Simulation summary

* hexagonal HfNi₃Ge₂ in P6₃/mmc, #194, (101̄0)-oriented surface, d_slab = 10.5 Å: r²SCAN density of states within about 0.2 eV of the Fermi energy 0.563 states/eV per atom
* tetragonal La₂Pd₅Ge₂ in P4/mmm, #123, neutral lanthanum vacancy (12-fold site), 36-atom simulation cell: r2SCAN+SOC density of states within about 0.4 eV of the Fermi energy 0.509 states/eV per atom
* L12 TiPt₃ in Pm3̄m, #221, (311)-oriented surface, d_slab = 4.7 Å: PBEsol surface energy σ 2.37 J/m²
* tetragonal MoCu₄ in I4/mmm, #139, (110)-oriented surface, d_slab = 5.4 Å: r²SCAN electron work function 4.47 eV
* orthorhombic Cs₂Au₂SnS₄ in Fddd, #70, neutral gold vacancy, vs. pure elements, 36 atoms/cell: r²SCAN energy of formation 1.71 eV
* tetragonal BaBe₂N₂ in I4/mcm, #140, (101)-oriented surface, d_slab = 7.0 Å: r²SCAN valence band maximum below the vacuum level 3.24 eV
* cubic CaSiO₃ perovskite, tungsten on the silicon site, 1-in-8 replacement: r²SCAN cell spin magnetic moment 2 Bohr magnetons
* Cs2BaCd2Te4 in C2/m, (010) surface, 7.1 Å film: HSE12 calculated energy gap 1.25 eV
* GaB2P2Sb in P3m1, (11-20) surface, 7.2 Å film: PET-MAD-S 1.6 (machine-learned potential) surface energy σ 0.93 J/m²
* monoclinic TaSnS₄ in C2/m, #12, nanosheet, 3L: r2SCAN+D3(BJ) density of states within about 0.2 eV of the Fermi energy 0.393 states/eV per atom
* tetragonal TiPd₂ in I4/mmm, #139, copper on the titanium site, 1-in-9 replacement: r2SCAN+SOC density of states within about 0.4 eV of the Fermi energy 0.585 states/eV per atom
* BaRu2Ge2 in Fddd, neutral Ru interstitial, 30-atom cell: HSE06 density of states within about 0.4 eV of the Fermi energy 0.290 states/eV per atom
* orthorhombic CaYCu₂Ga₄ in Amm2, #38, (110)-oriented surface, d_slab = 7.1 Å: PBEsol electron work function 3.21 eV
* rhombohedral In₇GaSe₈ in R3m, #160, nanosheet, 2L: HSE06+D3 (remark: doubtful) valence band maximum below the vacuum level 6.16 eV
* trigonal SrCa₂Te₃ in P3̄m1, #164, phosphorus on the tellurium site (next to 6 Ca), 16.7% P doping: SCAN cell spin magnetic moment 1 Bohr magnetons
* Ge2Si9C in Cm, neutral Ge interstitial, 36-atom cell: HSE06 calculated width of the largest electronic gap close to E_F 0.350 eV, calculated HOMO-LUMO energy gap ΔE_HL 0.350 eV